DFT results

| Crystal | Symmetry | System | Theory | Remark | Ionization potential [eV] |
|---|---|---|---|---|---|
| Ga2TeSe | - | neutral Se vacancy in a sheet, 32-atom cell | HISS | doubtful | 5.79 |
| TiGeO₄ | - | film, in (100) orientation,, about 9 Å thick (on the ordered crystal's own axes) | r2SCAN | - | 7.28 |
| La₂GaN₃ | C2/c | (001) face, 11.9 Å film | PBEsol | - | 4.03 |
| Be2Y2SiO7 | P-421m | (100) surface, 3.6 Å film | r2SCAN+D3(BJ) | - | 6.24 |
| Rh2S3 | Pbcn | (010) surface, 11.9 Å film | HSE06 | - | 6.10 |
| RhSbS₃ | - | iridium on the rhodium site in a sheet, 1 in 8 | LDA | - | 5.07 |
| Pb4SSe2Te | C2/m | (001) surface, 14.2 Å film | HSE06@PBE | - | 5.63 |
| Hf3S2Se3Te | Cm | sheet, 1 layer | optB86b-vdW | - | 5.21 |
| YPSe4 | - | sheet | TASK | - | 6.43 |
| Sn₂NiF₆ | P-3 | (10-10) face, 5.1 Å film | HSE03 | - | 6.76 |
| RbNaSe | P4/nmm | (100) face, 4.8 Å film | r2SCAN | - | 2.84 |
| CaZnP | C2/m | (001) face, 6.3 Å film | HSE06 | - | 3.23 |
| CaO₂ | Pna2₁ | (010) face, 5.4 Å film | r2SCAN | - | 3.28 |
| LaNbO4 | I41/a | (101) surface, 9.7 Å film | PBEsol | - | 5.35 |
| CsNaSb | I4/mmm | (100) face, 5.5 Å film | r2SCAN | - | 1.54 |
| Pb3ZnSTe3 | Amm2 | (010) surface, 11.8 Å film | r2SCAN | - | 5.00 |